{"compound": "Cd3Mg2ZnSe5Te", "space_group": "#8", "method": "AM05", "remark": "doubtful: it includes the strain energy of another functional's geometry", "energy of formation [eV/atom]": -0.72}
{"compound": "cubic perovskite BaNbO3", "space_group": "#221", "system": "Ge_Nb defect, site fraction 1/8", "method": "r2SCAN", "remark": "doubtful", "density of states within about 0.4 eV of the Fermi level [states/eV per atom]": 0.269}
{"compound": "V2IrTe6", "space_group": "#12", "method": "LDA", "density of states within about 0.2 eV of the Fermi level [states/eV per atom]": 0.724, "spin polarisation near the Fermi level [%]": 53.17, "largest spin moment on one atom [μB]": 1.449}
{"compound": "RbNiInCl6 (11-20) surface", "space_group": "#149", "system": "9.5 Å thick film", "method": "HSE06", "ionization energy [eV]": 7.80}
{"compound": "Nb4MoGe3", "space_group": "I4/mcm", "method": "HSE06", "remark": "doubtful: it includes the strain energy of another functional's geometry", "energy of formation [eV/atom]": -0.54}
{"compound": "A-type yttrium oxide (10-11) surface", "system": "5.5 Å thick film", "measured": "Y2O3 (Ia-3): electron affinity 1.84 eV", "method": "HISS", "electron affinity [eV]": 1.26}
{"compound": "Pt2NiAl3", "space_group": "#160", "system": "neutral Vac_Pt defect (next to 5 Al and 3 Ni), vs. pure elements, 24 atoms/cell", "method": "HSE06", "remark": "doubtful: it includes the strain energy of another functional's geometry", "defect formation energy [eV]": 2.73}
{"compound": "MgHf5Ir6 (001) surface", "space_group": "#71", "system": "6.5 Å thick film", "method": "HSE06", "remark": "doubtful", "density of states within about 0.2 eV of the Fermi level [states/eV per atom]": 0.516}
{"compound": "Co4PtNi", "space_group": "P6/mmm", "system": "(11-20) surface, 4.0 Å film", "method": "PBEsol", "surface energy [J/m2]": 2.27}
{"compound": "YInSe3", "space_group": "#160", "method": "r2SCAN+D3(BJ)", "hole mass (harmonic mean over directions) [m_e]": 0.554}
{"compound": "LaIr2Al2 (100) surface", "space_group": "#129", "system": "12.8 Å thick film", "method": "r2SCAN", "work function [eV]": 3.91}
{"compound": "ZrNi4Ga", "space_group": "#216", "method": "LDA", "density of states within about 0.4 eV of the Fermi level [states/eV per atom]": 0.832}